optB88-vdW predicts that Zr(NEtMe)4 adsorbed on bare C54-TiSi2(001) (coverage 0.64 per nm², intact) (remark: the thin slab distorts; the surface is metastable, as it has a lower form) has a shortest bond from adsorbate N to surface Ti of 2.12 Å.
r2SCAN+rVV10 gives a bilayer of H-WSTe (S-W-Te from the bottom) sliding from AbA BaB to AbA CbC stacking (sites lettered from the bottom, anions in capitals) (remark: not checked against measurements) a magnitude of the electrostatic potential step across a lone H-WSTe layer on this lattice of 1.459 V.
binary-encounter-Bethe (BEB) theory on Hartree-Fock orbitals with an ωB97M-V threshold gives gaseous InFCl2 (name: dichlorofluoroindium) (remark: this method missed its lab check) a peak total electron-impact ionization cross section of 9.99 Å².
binary-encounter-Bethe (BEB) theory on Hartree-Fock orbitals with an ωB97M-V threshold gives gaseous ZrH(iPr)3 (name: hydridotriisopropylzirconium) (remark: not checked against measurements) a total electron-impact ionization cross section at 8 eV of 0.0419 Å², a total electron-impact ionization cross section at 10 eV of 0.738 Å², a total electron-impact ionization cross section at 12 eV of 2.14 Å², a total electron-impact ionization cross section at 15 eV of 4.81 Å², a total electron-impact ionization cross section at 20 eV of 11.4 Å² and a total electron-impact ionization cross section at 30 eV of 20.8 Å².
HSE06 gives N interstitial near the amorphous SiO2/amorphous InGaZnO4 interface (1.8 Å into the amorphous InGaZnO4 from interface 2, bonded to 1 Ga + 2 O at charge +3, bonded to 1 In + 1 O + 1 Si + 1 Zn at charge -1) (remark: one site in one model) a net spin moment (charge state +3) of 0.00 μB, a length of the N atom's shortest bond, to O (charge state +3) of 1.207 Å and an intrinsic atomic orbital (IAO) charge of the N atom (charge state +3) of 0.38 e.
PBEsol predicts that the band of the symmetric C-H stretch of CH3 bonded to C (2 modes per cell) at the reacting site after the step SiH3(NiPr2) → SiH3* + NiPr2* on pristine Mo(110) (1.1 nm² supercell) (remark: not checked against measurements; the product may have lower forms) has an infrared intensity (per cell, field normal to the surface) of 11 km/mol.
HSE06 gives Mg on Al's site next to Zr on Al's site in alpha-Al2O3 (R-3c) (charge -1, spin 1/2, about C1 symmetry, nucleus: O with 3 Al at 1.80 to 1.95 Å and 1 Zr at 2.09 Å, 2.09 Å from the atom with the most spin) an isotropic ¹⁷O hyperfine coupling a of 0.25 MHz, an axial ¹⁷O hyperfine coupling b (A∥ = a + 2b) of -5.86 MHz, a quadrupole coupling eQVzz/h of ¹⁷O of 2.31 MHz, a field-gradient asymmetry η of 0.33, a net spin on the atom (in its Voronoi cell) of 0.065 electrons and a net p spin on the atom (in its PAW sphere) of 0.014 electrons.
r2SCAN on r2SCAN+rVV10 geometries predicts that a Hf atom (bonded to 4 O, and to 2 O of the surface) of intact adsorbed Hf(OMe)4 on OH-terminated m-ZrO2(-111) (4.5 bridging OH nm⁻²) (adsorbate coverage of 0.75 per nm²) (remark: a bond of the surface opens) has a Bader charge of Hf (ground state) of 2.62 e, a Bader charge of Hf (with the core hole, counting its charge) of 2.76 e and an adsorbate's gain of Bader electrons with the core hole (which overstates the charge transfer) of 0.32.
DD-PBE0 on HSE06 geometries gives W on Ge's site in rutile GeO2 (P42/mnm) (charge +1, spin 1/2, about D2h symmetry, nucleus: W with 6 O at 1.92 to 1.94 Å, part of the defect and with the most spin) a net spin on the atom (in its Voronoi cell) of 0.749 electrons.
r2SCAN on HSE06 geometries gives a complex of P at the Si position and vanadium at the Si position in 4H-SiC (4H polytype, charge 0, spin 1, on the quasi-cubic site of Si and the quasi-cubic site of Si, about C1 symmetry, nucleus: C with 3 Si at 1.84 to 1.85 Å and 1 V at 2.05 Å, 2.05 Å from the atom with the most spin) (remark: in a test radical the isotropic part was over 25% off the all-electron value) an isotropic ¹³C hyperfine coupling a of -11.8 MHz and an axial ¹³C hyperfine coupling b (A∥ = a + 2b) of 0.55 MHz.
PBEsol gives a 4-atom tin nucleus on clean WC(0001) (W-terminated) (best structure from the search, no reaction with the substrate) (remark: the same calculation in r2SCAN+rVV10 missed its lab check; a larger cell may hold a lower, longer shape) a binding energy per atom against isolated adatoms (positive if bound) of 0.47 eV, an energy to detach one atom as an isolated adatom of 0.44 eV and an energy to split into adsorbed clusters of 2 and 2 atoms of 0.69 eV.
r2SCAN+rVV10 gives the reaction N-H* + Si2Cl6 → N-Si(SiCl3)Cl2* + HCl (first ligand exchange; SiCl3 = trichlorosilyl) on NH-terminated TiN(111) with NH at every N site of the next layer (surface cell area 0.93 nm²) a zero-point correction to the activation barrier (from the adsorbed state) of -0.06 eV, a zero-point correction to the transition-state energy (relative to the separated reactants) of -0.05 eV, a zero-point correction to the adsorption energy before reaction of 0.01 eV and a zero-point correction to the reaction energy (from the separated reactants to the separated products) of -0.09 eV.
HSE06 predicts that regular Al-O bond near the a-Al2O3/a-Si3N4 interface (1.1 Å into the amorphous Al2O3 from interface 1, total charge 0, reaction: Al-O + H2 → Al-H + H-O) (remark: one path at one site in one model; not checked against measurements) has an energy of the initial state relative to the neutral site alone and H2 in the gas of 0.60 eV, an energy of the transition state relative to the neutral site alone and H2 in the gas of 2.06 eV and an energy of the final state relative to the neutral site alone and H2 in the gas of 1.56 eV.
LC-ωPBE-D3(BJ)/SMD//B3LYP-D4 gives oxidation of the Ge-Ge bond of cluster-model germanium, Ge(GeH3)3-GeH3, by H2O2 with added NH3 in water (microsolvated by 3 additional waters, 1 M etchant with its components preassociated, oxidation in a single step) (remark: this method missed its lab check; the change with temperature is unreliable; ωB97M-V's barriers for Ge and SiGe are far above those from measured etch rates) a log10 of the Eyring rate per bond in s⁻¹ (80 °C, 1 mol/L of preassociated etchant) of -13.0.
DD-r2SCAN predicts that C on Ge's site next to Ga on Ge's site in diamond-cubic Ge (Fd-3m) (in its lowest form at each charge) has a lowest principal value of the elastic dipole (positive if it expands the crystal) (charge -1, Fermi level at the valence band top) of -12.4 eV, a middle principal value of the elastic dipole (positive if it expands the crystal) (charge -1, Fermi level at the valence band top) of -12.4 eV and a highest principal value of the elastic dipole (positive if it expands the crystal) (charge -1, Fermi level at the valence band top) of -12.1 eV.
r2SCAN with half a core hole predicts that an O atom (neighbours In at 2.13 Å (which has 6 O), In at 2.16 Å (6 O), In at 2.28 Å (6 O), In at 2.30 Å (6 O)) in amorphous In-Ga-Zn oxide (In:Ga:Zn = 10:1:1) (defect-free, quenched sample 6, 1 eV broadening, energy scale calibrated to ZnO's measured peak) (remark: not checked against measurements; a learned potential made the glass) has a peak cross-section of the O K-edge absorption (1st of 3 peaks) of 1.17 Mb, a peak cross-section of the O K-edge absorption (2nd of 3 peaks) of 0.85 Mb and a peak cross-section of the O K-edge absorption (3rd of 3 peaks) of 0.99 Mb.
RPBE//r2SCAN+rVV10 predicts that the reaction Al (adatom) + Ga (top layer) → Al (top layer) + Ga (adatom) (incorporation of an adatom) on clean (110) face of GaP (surface cell area 1.25 nm²) (remark: not checked against measurements) has an incorporation energy (negative if favourable) of -0.73 eV.
HSE06 predicts that near-interfacial V_O defect with one S atom added, a-HfO2 on a-SiO2 (0.3 angstroms inside the HfO2 (amorphous) from interface 1) (remark: one site in one model; a metastable level; the glass itself may hold the carrier; includes a wider rearrangement of the stack; an unsure charge correction; this method missed its lab check) has a transition level above valence band of amorphous HfO2 (+4/+3) of 0.55 eV.
r2SCAN-D4//ωB97X-D3(BJ) predicts that a ligand-transfer intermediate in the gas-phase reaction RuF5 + SiH2I2 → RuF4I + SiH2FI (quartet state, no reacting bonds besides the old Ru-F and the new Si-F) (remark: not checked against measurements) has an enthalpy at 298 K relative to the separated reactants of -27.0 kJ/mol.
HSE06 predicts that amorphous In2O3 (in cells of 150 atoms) (remark: a learned potential made the glass; not checked against measurements) has a mean electron effective mass of 0.202 m_e.
harmonic transition-state theory on r2SCAN+rVV10//rev-vdW-DF2 gives the surface reaction N2O_ads → N2_ads + O_ads on Ru(0001) with 2.9 × 10¹⁴ cm⁻² of preadsorbed PF3 (1.02 nm² surface supercell) (remark: the same calculation in rev-vdW-DF2 missed its lab check on clean surfaces' barriers) a log10 of the forward rate constant in s⁻¹ (200 °C) of 11.3, a log10 of the forward rate constant in s⁻¹ (300 °C) of 11.6, a log10 of the forward rate constant in s⁻¹ (400 °C) of 11.7, a log10 of the backward rate constant in s⁻¹ (300 °C, per site at unit coverages) of -15.4 and a log10 of the reaction probability per collision from the gas (300 °C, if the layer doesn't block it) of 0.0.
ωB97M-V/SMD//B3LYP-D4 gives Si–Si bond oxidation by H2O2 in the presence of HCl in water (SiH2(OH)-SiH3 cluster model of Si) (3 extra explicit H2O, preassociated etchant at 1 mol/L, multistep oxidation) (remark: this method missed its lab check) a Gibbs energy barrier at 25 °C (largest rise from the reactants or any minimum reached first) of 93.2 kJ/mol and a log10 of the Eyring rate per bond in s⁻¹ (25 °C, 1 mol/L of preassociated etchant) of -3.5.
RPBE//rev-vdW-DF2 predicts that WF6 adsorbed on Si-terminated tetragonal WSi2(112) precovered with 7.2 H per nm² (1.24 nm² cell) (remark: the same calculation in rev-vdW-DF2 missed its lab check on clean surfaces; the layer rearranges into a higher form than its reference, and a lower one may exist) has an adsorption energy (negative if bound) of 0.21 eV and a change in adsorption energy from the clean surface (positive if weaker) of 0.48 eV.
DD-RSH-CAM gives P at the O position in α-quartz SiO2 (P3_221, No. 154) (remark: this charge state isn't settled) a distance from the P atom to its nearest neighbour, O (charge +4) of 1.68 Å and a displacement of the P atom from the lattice site (charge +4) of 1.45 Å.